Simulation summary

At the r²SCAN level, cubic Pa3P4 (I-43d, No. 220) shows a volumetric mass density of 9.52 g/cm^3, a formation energy with respect to competing phases of -27 meV atom⁻¹, an atomisation energy per atom of 6.03 eV atom⁻¹ and a density of states at the Fermi level of 1.37 per eV per atom.
At the r²SCAN level, rhombohedral LuGaSeS (R3m, No. 160) shows a volumetric mass density of 5.88 g/cm^3, a formation energy with respect to competing phases of 187 meV atom⁻¹ and an atomisation energy per atom of 4.55 eV atom⁻¹.
According to r²SCAN, orthorhombic SrPd2H3 (Immm, No. 71) (spin-unpolarized) has a volumetric mass density of 7.10 g/cm^3, an atomisation energy per atom of 3.29 eV atom⁻¹ and a density of states at the Fermi level of 0.113 per eV per atom.
According to r²SCAN, tetragonal Li2ZnO2 (P4_2/nmc, No. 137) has a volumetric mass density of 3.85 g/cm^3, a formation energy with respect to competing phases of 43 meV atom⁻¹ and an atomisation energy per atom of 3.88 eV atom⁻¹.